Relaxed structures from a DFT study of a Ga vacancy near the interface of HfO2 on GaN(0001)

They can include metastable forms and reference structures, such as a clean host or a free molecule. Learned potentials proposed many of the starting structures, and made any amorphous part.

A periodic cell (Ga149H8Hf72N150O146, charge -2, net moment 1 μB), relaxed in HSE06:
525
Lattice="11.037 11.47 0 -11.92 11.47 0 0.3635 -0.1144 23.3649" pbc="T T T"
N -2.531 2.593 0.082
N 2.569 3.974 0.1
N -0.504 4.718 0.147
N -6.583 6.38 0.117
N 4.893 6.381 0.106
N 1.835 7.024 0.141
N -1.229 7.87 0.097
N -10.486 10.249 0.125
N 0.994 10.25 0.115
N -5.199 11.89 0.088
N 6.279 11.888 0.09
N -2.971 14.068 0.089
N -6.14 14.839 0.08
N 5.341 14.838 0.083
N 2.129 15.443 0.117
N 1.396 18.492 0.146
N -1.671 19.341 0.105
N 0.568 1.578 0.186
N -4.48 8.633 0.21
N 6.998 8.632 0.207
N -7.311 9.343 0.218
N 4.166 9.342 0.208
N 0.13 13.058 0.196
N -0.944 16.191 0.163
N -3.471 5.633 0.273
N -2.149 10.924 0.332
N 9.328 10.92 0.34
N -3.911 17.104 0.276
N -8.256 12.445 0.356
N 3.225 12.446 0.367
Ga 4.373 4.564 0.719
Ga 0.553 8.426 0.708
Ga -2.66 9.075 0.725
Ga 3.935 16.033 0.72
Ga 0.113 19.896 0.711
Ga -3.106 20.544 0.737
Ga -0.747 2.904 0.82
Ga 1.261 5.255 0.798
Ga -1.645 6.104 0.825
Ga -5.64 10.075 0.847
Ga 5.838 10.072 0.848
Ga -8.683 10.593 0.769
Ga 2.798 10.592 0.767
Ga -3.436 12.311 0.795
Ga 8.042 12.309 0.796
Ga -1.187 14.377 0.829
Ga -4.375 15.255 0.786
Ga 7.109 15.252 0.783
Ga 0.821 16.728 0.804
Ga -2.088 17.577 0.836
Ga -4.847 6.856 0.947
Ga 3.557 7.604 0.891
Ga -6.532 13.092 0.873
Ga 4.95 13.088 0.878
Ga -9.677 13.67 0.892
Ga 1.806 13.667 0.904
Ga -5.293 18.327 0.947
Ga 3.118 19.075 0.889
Ga -11.816 11.38 0.998
Ga -0.336 11.384 0.989
N 4.441 4.571 2.709
N 1.355 5.311 2.75
N 0.512 8.387 2.704
N -2.599 9.133 2.723
N 4.001 16.04 2.719
N 0.068 19.858 2.713
N -3.044 20.6 2.733
N -0.803 2.997 2.784
N -3.905 3.81 2.754
N -1.705 6.096 2.772
N -4.816 6.852 2.849
N 3.576 7.616 2.807
N -5.654 9.973 2.8
N 5.823 9.97 2.796
N -8.751 10.664 2.761
N 2.729 10.664 2.752
N -3.453 12.229 2.759
N 8.024 12.228 2.759
N -6.545 13.007 2.804
N 4.935 13.005 2.807
N -9.654 13.724 2.824
N 1.826 13.723 2.837
N -1.245 14.468 2.796
N -4.348 15.282 2.757
N 0.913 16.783 2.766
N -2.148 17.568 2.787
N -5.26 18.322 2.847
N 3.134 19.086 2.817
N -0.377 11.411 2.885
N -0.819 22.881 2.892
Ga -2.575 2.531 3.416
Ga 2.693 4.058 3.41
Ga -0.392 4.798 3.417
Ga -3.457 5.582 3.43
Ga 4.88 6.33 3.438
Ga 1.8 7.093 3.407
Ga -1.256 7.887 3.377
Ga -4.348 8.662 3.413
Ga 7.121 8.659 3.424
Ga -7.424 9.416 3.405
Ga 4.052 9.409 3.413
Ga -10.499 10.137 3.43
Ga 0.984 10.134 3.421
Ga -2.169 10.906 3.417
Ga 9.305 10.908 3.421
Ga -5.212 11.742 3.432
Ga 6.267 11.734 3.436
Ga -8.316 12.45 3.412
Ga 3.166 12.44 3.414
Ga -3.023 14.003 3.417
Ga -6.132 14.805 3.4
Ga 5.355 14.799 3.397
Ga 2.254 15.525 3.406
Ga -0.84 16.268 3.417
Ga -3.91 17.056 3.438
Ga 4.445 17.8 3.429
Ga 1.353 18.571 3.401
Ga -1.701 19.361 3.391
Ga 0.504 1.749 3.47
Ga 0.061 13.212 3.469
N 2.707 4.059 5.35
N -1.269 7.876 5.339
N 5.359 14.775 5.35
N 0.497 1.759 5.406
N -0.397 4.813 5.36
N -3.472 5.587 5.379
N 4.903 6.342 5.365
N 1.814 7.098 5.351
N -4.349 8.643 5.368
N 7.121 8.64 5.376
N -7.434 9.399 5.362
N 4.04 9.404 5.35
N 0.956 10.155 5.368
N -2.153 10.919 5.371
N 9.32 10.919 5.371
N -5.219 11.705 5.373
N 6.256 11.701 5.374
N -8.321 12.455 5.359
N 3.157 12.454 5.362
N 0.054 13.224 5.407
N -3.024 13.992 5.379
N 8.455 13.99 5.374
N -6.119 14.775 5.351
N 2.26 15.53 5.365
N -0.833 16.283 5.379
N -3.915 17.058 5.386
N 4.464 17.819 5.373
N 1.367 18.577 5.364
N -1.709 19.35 5.359
N 0.509 21.623 5.382
Ga 2.276 2.28 5.999
Ga -0.818 3.049 6.046
Ga 4.461 4.574 6.004
Ga -1.694 6.094 6.01
Ga -4.802 6.863 6.005
Ga 6.652 6.861 6.03
Ga 0.512 8.355 5.976
Ga -2.582 9.137 6.022
Ga 8.878 9.143 6.028
Ga -5.672 9.916 5.999
Ga 5.789 9.908 6.019
Ga -8.759 10.674 5.998
Ga 2.725 10.659 6.004
Ga -0.378 11.422 6.001
Ga 11.09 11.437 5.999
Ga -3.457 12.201 6.016
Ga 8.015 12.203 6.019
Ga -6.553 12.982 5.974
Ga 4.928 12.973 5.973
Ga 1.834 13.731 5.986
Ga -1.264 14.506 6.034
Ga -4.356 15.271 6.003
Ga 7.132 15.267 5.995
Ga 4.031 16.036 5.991
Ga 0.93 16.797 6.009
Ga -2.151 17.57 6.015
Ga 3.136 19.094 5.997
Ga 0.046 19.848 6.019
Ga 1.374 5.331 6.078
Ga 3.57 7.62 6.069
N 2.289 2.241 7.936
N 4.48 4.563 7.943
N 1.331 5.211 7.944
N 3.664 7.669 7.933
N 0.295 8.547 7.886
N -5.683 9.907 7.947
N -8.764 10.662 7.944
N 11.088 11.443 7.95
N -6.535 12.958 7.913
N 4.936 12.965 7.912
N 1.836 13.738 7.931
N 7.129 15.259 7.946
N 4.039 16.038 7.934
N -0.843 3.018 8.01
N -1.721 6.086 7.973
N -4.813 6.867 7.965
N 6.677 6.854 7.984
N -2.599 9.148 7.981
N 8.883 9.148 7.983
N 5.806 9.93 7.961
N 2.719 10.682 7.951
N -0.383 11.455 7.956
N -3.452 12.184 7.969
N 8.015 12.186 7.969
N -1.254 14.514 8.007
N -4.342 15.257 7.955
N 0.934 16.799 7.976
N -2.147 17.564 7.977
N 3.131 19.088 7.959
N 0.038 19.846 7.976
Ga 2.686 4.086 8.54
Ga -8.303 12.463 8.536
Ga 3.178 12.464 8.541
Ga 5.356 14.739 8.533
Ga -6.135 14.75 8.539
Ga 2.281 15.515 8.546
Ga 0.53 1.756 8.579
Ga -0.35 4.847 8.624
Ga -3.484 5.581 8.577
Ga 4.828 6.381 8.593
Ga 7.1 8.649 8.625
Ga -4.365 8.654 8.627
Ga -7.441 9.401 8.59
Ga 4.027 9.358 8.598
Ga 0.968 10.203 8.594
Ga -2.122 10.917 8.638
Ga 9.344 10.922 8.632
Ga -5.233 11.684 8.581
Ga 6.243 11.68 8.588
Ga 0.088 13.221 8.594
Ga -3.034 13.969 8.58
Ga 8.439 13.963 8.581
Ga -0.832 16.313 8.637
Ga -3.93 17.06 8.584
Ga 4.457 17.819 8.591
Ga 1.37 18.587 8.605
Ga -1.736 19.346 8.641
Ga 0.492 21.65 8.56
Ga -1.32 7.84 8.671
N 2.751 4.027 10.494
N -3.515 5.579 10.527
N -7.455 9.406 10.545
N 0.929 10.184 10.519
N -5.222 11.665 10.527
N 6.246 11.663 10.536
N -8.276 12.462 10.463
N 3.192 12.472 10.468
N -6.119 14.719 10.471
N 5.361 14.718 10.46
N 2.314 15.505 10.484
N -3.953 17.051 10.537
N 0.487 21.659 10.497
N 0.559 1.752 10.562
N -0.398 4.836 10.65
N 4.839 6.356 10.587
N -1.316 7.874 10.613
N -4.378 8.67 10.577
N 7.102 8.668 10.585
N 4.009 9.399 10.577
N -2.101 10.929 10.603
N 9.369 10.927 10.598
N 0.12 13.232 10.567
N -3.03 13.949 10.552
N 8.434 13.941 10.557
N -0.822 16.323 10.647
N 4.429 17.82 10.557
N 1.35 18.584 10.589
N -1.74 19.344 10.599
Ga -4.382 15.248 11.043
Ga 7.097 15.247 11.045
Ga 2.366 2.258 11.11
Ga -0.814 3.016 11.051
Ga 4.501 4.528 11.131
Ga -4.817 6.886 11.136
Ga 6.633 6.885 11.129
Ga -8.78 10.708 11.077
Ga 2.703 10.706 11.098
Ga 1.923 13.733 11.126
Ga -1.25 14.495 11.069
Ga 4.078 15.994 11.116
Ga 1.018 16.747 11.133
Ga 0.015 19.914 11.118
Ga 1.444 5.253 11.157
Ga 3.511 7.646 11.233
Ga 0.427 8.453 11.194
Ga 11.129 11.446 11.245
Ga -3.48 12.135 11.156
Ga 7.99 12.129 11.159
Ga -6.529 12.954 11.164
Ga 4.947 12.953 11.163
Ga 3.118 19.12 11.187
Ga -1.779 6.1 11.287
N 1.702 7.089 11.331
Ga -2.618 9.154 11.335
Ga 8.862 9.15 11.329
Ga -5.715 9.934 11.256
Ga 5.755 9.926 11.268
Ga -0.342 11.447 11.261
Ga -2.232 17.587 11.291
O -0.874 2.782 12.91
H 8.858 9.243 12.886
H -2.669 9.26 12.889
O -8.962 10.979 12.868
O 2.501 11.047 12.879
O -1.315 14.277 12.922
O -4.393 15.142 12.914
O 7.065 15.151 12.917
O 4.359 15.709 12.943
O 1.613 16.748 12.947
O 2.081 5.106 13.028
O -5.083 6.901 12.979
O 6.435 6.884 12.986
O -6.537 12.713 12.969
O 4.928 12.752 12.967
O -9.397 13.772 13.014
O 2.06 13.879 13.021
O -7.102 15.692 12.964
O 0.182 20.09 12.993
O 0.334 0.079 13.118
O -2.259 6.237 13.054
O 0.521 8.73 13.085
O -5.833 9.914 13.117
O 5.697 9.941 13.139
O -0.107 11.59 13.127
O -3.604 12.084 13.079
O 7.88 12.088 13.084
O -2.639 17.709 13.072
O 2.949 19.332 13.075
O 3.461 7.958 13.185
Hf 1.582 7.052 13.708
Hf -3.096 13.94 13.892
Hf 8.382 13.951 13.881
Hf 1.095 18.523 13.894
Hf 0.718 1.94 13.963
Hf 0.263 13.412 13.988
Hf -5.027 5.111 14.083
Hf -5.473 16.56 14.071
Hf -6.339 8.042 14.18
Hf 5.197 8.037 14.208
Hf -8.013 12.288 14.153
Hf 3.479 12.306 14.175
Hf -10.259 10.206 14.332
Hf 1.24 10.192 14.349
Hf 2.907 15.825 14.335
Hf 3.377 4.371 14.384
O -0.027 6.013 14.641
O 4.733 6.048 14.632
Hf -4.609 11.095 14.594
Hf 6.891 11.101 14.602
O 4.27 17.509 14.618
O -0.473 17.467 14.7
O -2.486 4.116 15.025
Hf -2.025 6.212 14.979
O -4.676 9.025 14.986
O 6.862 9.036 14.998
O -2.934 15.573 15.044
Hf -2.487 17.668 15.006
O -10.074 12.257 15.145
O 1.502 3.384 15.234
O -8.409 10.47 15.186
O 3.102 10.489 15.19
O 1.454 12.32 15.172
O 1.045 14.907 15.201
O -1.013 1.858 15.359
O 2.408 5.96 15.38
O 1.46 8.29 15.439
O -1.462 13.321 15.367
O 1.982 17.396 15.43
O -6.346 11.843 15.546
O -4.187 13.184 15.484
O 7.311 13.201 15.489
O -7.93 13.967 15.47
O 3.545 14.022 15.452
O 1.009 19.761 15.479
O -4.034 6.307 15.554
O 5.148 11.876 15.552
O -4.48 17.756 15.552
O -0.151 10.204 15.795
O -5.909 15.56 15.767
O 5.595 15.575 15.776
O -0.603 21.629 15.799
O -2.95 10.754 15.869
O 8.56 10.776 15.881
O -7.192 8.392 16.111
O 4.326 8.414 16.128
O -1.789 7.968 16.205
O -2.222 19.423 16.227
Hf 0.709 4.991 16.275
Hf 0.262 16.435 16.336
Hf -3.639 8.885 16.658
Hf 7.875 8.919 16.678
Hf -1.213 11.667 16.683
Hf 10.307 11.682 16.665
Hf -5.912 13.697 16.677
Hf 5.594 13.709 16.689
O -1.498 5.286 16.831
Hf -2.083 3.164 16.87
Hf 2.982 7.166 16.942
Hf -7.289 10.401 16.865
Hf 4.213 10.414 16.863
Hf -2.544 14.629 16.891
O -1.946 16.749 16.858
Hf -9.386 13.723 17.041
Hf 2.091 13.688 17.03
Hf 2.548 18.606 17.006
Hf 0.017 8.603 17.11
O -5.252 10.156 17.167
O 6.25 10.181 17.166
Hf -0.439 20.069 17.171
O 2.467 4.387 17.311
O 4.676 5.895 17.302
O 4.223 17.347 17.32
Hf -4.779 5.471 17.406
O 1.995 15.823 17.363
Hf -5.231 16.947 17.401
O 0.71 6.612 17.492
O 0.398 12.706 17.549
O 0.29 18.08 17.513
O 0.86 1.24 17.553
O -0.087 3.666 17.616
O -4.377 14.934 17.558
O 7.122 14.93 17.562
O -0.55 15.11 17.634
O -8.365 12.007 17.72
O 3.108 12.003 17.72
O 2.064 8.918 17.837
O -4.542 7.507 17.892
O 6.959 7.516 17.882
O 1.627 20.376 17.868
O -2.116 12.933 18.038
O 9.386 12.94 18.023
O -7.485 14.319 18.106
O 3.992 14.306 18.101
O -0.842 10.202 18.176
O -1.28 21.686 18.188
O -5.795 12.399 18.341
O 5.678 12.402 18.348
O -3.272 9.588 18.673
O 8.21 9.603 18.691
Hf 3.834 4.777 18.777
Hf -1.082 5.624 18.835
O -3.056 5.791 18.811
Hf 3.399 16.208 18.796
O -3.506 17.263 18.838
O -7.062 9.868 18.867
O 4.422 9.873 18.863
Hf -1.542 17.093 18.866
O 3.063 6.745 19.032
O -1.08 7.643 19.134
O 2.628 18.19 19.076
O -1.502 19.123 19.127
Hf 0.057 2.29 19.186
Hf -5.094 10.573 19.177
Hf 6.386 10.582 19.184
Hf -0.387 13.745 19.2
O -6.048 16.339 19.239
O 5.439 16.319 19.239
O 2.128 2.797 19.308
O 1.687 14.223 19.338
O -1.393 3.738 19.648
Hf -7.553 12.647 19.599
Hf 3.911 12.632 19.61
Hf -3.537 7.591 19.702
Hf -8.62 8.925 19.726
Hf 2.856 8.914 19.692
O -1.839 15.202 19.665
Hf -3.995 19.071 19.71
Hf -1.819 10.482 19.945
Hf 9.66 10.499 19.955
O -0.056 0.58 20.299
O -0.503 12.036 20.303
O -5.03 8.912 20.43
O 6.443 8.917 20.433
O -9.146 10.681 20.405
O 2.334 10.685 20.372
O -3.547 11.649 20.438
O 7.932 11.659 20.444
O -6.187 11.554 20.741
O 5.29 11.55 20.747
O -6.349 13.994 20.688
O 5.121 13.987 20.694
O 1.358 5.14 20.779
O 1.355 7.898 20.843
O 0.92 16.587 20.79
O 3.908 4.727 20.939
O 0.909 19.359 20.853
O -2.436 8.755 21.004
O 3.471 16.18 20.951
O -2.875 20.228 21
O -1.415 5.903 21.076
O -7.471 7.922 21.135
O 4.008 7.92 21.113
Hf -5.755 15.899 21.143
Hf 5.726 15.89 21.146
O -1.844 17.379 21.081
O -4.575 6.465 21.174
O -0.316 9.868 21.245
O -5.018 17.94 21.178
O 0.211 2.858 21.289
Hf -0.638 7.831 21.293
O 2.521 12.944 21.322
O -8.964 12.961 21.294
O -0.242 14.317 21.304
O -3.979 14.902 21.285
O 7.5 14.896 21.28
Hf -1.081 19.313 21.306
O -0.762 21.353 21.259
Hf 2.154 3.361 21.412
Hf 2.639 6.454 21.444
Hf 1.703 14.808 21.434
Hf 2.199 17.909 21.436
Hf -4.81 12.827 21.506
Hf 6.665 12.828 21.514
Hf -10.479 11.43 21.625
Hf 1.009 11.404 21.613
Hf -1.469 3.937 21.677
Hf -1.915 15.405 21.69
Hf -5.685 8.021 22.058
Hf 5.782 8.025 22.063
H -3.21 5.753 22.648
H -1.682 10.81 22.688
H 9.8 10.799 22.697
H -7.939 12.433 22.704
H 3.536 12.439 22.715
H -3.65 17.227 22.651
